Computed values

[OFR2] cubic PdGeTe (space group P213), neutral point defect Te_Ge, 24-atom cell: DOS within ~0.4 eV of E_F = 0.340 states/eV per atom
[rVV10] triclinic Hf4SSe4Te3 (space group P1), neutral point defect V_Hf (next to 2 S and 4 Se), 24-atom cell (remark: doubtful: it relaxed to a cell whose proportions differ from the given one's by over 8%): DOS within ~0.4 eV of E_F = 0.399 states/eV per atom
[r2SCAN+D3(BJ)+SOC] hexagonal Ba4Mg2RhCu (space group P-6m2), neutral point defect Mg_Cu, 32-atom cell: DOS within ~0.4 eV of E_F = 0.936 states/eV per atom
[r2SCAN] orthorhombic Sr6IrRh (space group Amm2), neutral point defect V_Sr (site 1 of 4), 24-atom cell: DOS within ~0.4 eV of E_F = 0.592 states/eV per atom
[PBEsol] B11 TiAg (space group P4/nmm), point defect Bi_Ti, 1 in 16: DOS within ~0.4 eV of E_F = 0.627 states/eV per atom
[r2SCAN+D3(BJ)] ScNb2Al (space group P4/mmm): DOS within ~0.4 eV of E_F = 0.794 states/eV per atom
[BEEF-vdW] triclinic Re4Al11 (space group P-1), point defect Ge_Al (site 2 of 6), 9.09% Ge: DOS within ~0.4 eV of E_F = 0.137 states/eV per atom
[vdW-DF-cx] tetragonal W2Al5 (space group P4/mbm): DOS within ~0.4 eV of E_F = 0.438 states/eV per atom
[PBEsol] rhombohedral Fe4CoAl2 (space group R-3m), neutral point defect Fe_Co, 28-atom cell (remark: doubtful): DOS within ~0.4 eV of E_F = 0.928 states/eV per atom, spin polarization near the Fermi level = 19.91 %, net spin magnetic moment per cell = 28.15 Bohr magnetons, highest spin moment of any atom = 2.132 Bohr magnetons
[HSE06] tetragonal PtAu2Zn (space group P4/mmm), point defect In_Au, 1 in 16: DOS within ~0.4 eV of E_F = 0.170 states/eV per atom
[PBEsol] La4AsTe7 (space group P-4m2), neutral As interstitial, 24-atom cell (remark: doubtful: the cell's symmetry or starting geometry may have kept it from a lower structure): DOS within ~0.4 eV of E_F = 0.356 states/eV per atom
[HSE06] HfZrTi2N4 (space group R-3m), Nb substituting for Hf, 1 in 4: DOS within ~0.4 eV of E_F = 0.311 states/eV per atom
[HSEsol] cubic Sc3SnO (space group Pm-3m), neutral point defect V_Sc, 35-atom cell: DOS within ~0.4 eV of E_F = 0.718 states/eV per atom
[HISS] orthorhombic Sc5Ni2Sn (space group Fmmm): DOS within ~0.4 eV of E_F = 0.753 states/eV per atom
[HSE06] Ni3Ga2Al (space group P-3m1), Si substituting for Ga, 1 in 12: DOS within ~0.4 eV of E_F = 0.275 states/eV per atom
[PBEsol] Heusler TiFe2Al: DOS within ~0.4 eV of E_F = 0.942 states/eV per atom, spin polarization near the Fermi level = -49.84 %, highest spin moment of any atom = 0.577 Bohr magnetons
[AM05] trigonal HfZr3P4 (space group P3m1), neutral point defect P_i, 32-atom cell: DOS within ~0.4 eV of E_F = 0.420 states/eV per atom
[PBEsol] hexagonal HfRh6Si4 (space group P-6m2), neutral point defect V_Si (9-fold site), 33-atom cell: DOS within ~0.4 eV of E_F = 0.465 states/eV per atom
[r2SCAN+SOC] cubic IrPtGe (space group F-43m), point defect Ni_Pt, 1 in 8: DOS within ~0.4 eV of E_F = 0.362 states/eV per atom
[r2SCAN-L] hexagonal Hf3Pd3Zn2 (space group P63/mcm), point defect In_Zn, 1 in 8 (remark: doubtful: the average over energy may be far from the value at the Fermi level itself, and can even change the other way): DOS within ~0.4 eV of E_F = 0.608 states/eV per atom
[HSE06] tetragonal Pd12AgSn3 (space group P4/mmm), point defect Bi_Sn (site 1 of 2), 1 in 6: DOS within ~0.4 eV of E_F = 0.437 states/eV per atom
[HSE06] cubic CoPt3 (space group Pm-3m), point defect Na_Pt, 1 in 24: DOS within ~0.4 eV of E_F = 0.505 states/eV per atom, spin polarization near the Fermi level = -8.27 %, net spin magnetic moment per cell = 23.37 Bohr magnetons, highest spin moment of any atom = 2.471 Bohr magnetons
[PBEsol] Mo2GaC MAX phase (space group P63/mmc), point defect S_C, 1 in 8: DOS within ~0.4 eV of E_F = 0.579 states/eV per atom
[r2SCAN] monoclinic MgIrP (space group P21/c): DOS within ~0.4 eV of E_F = 0.199 states/eV per atom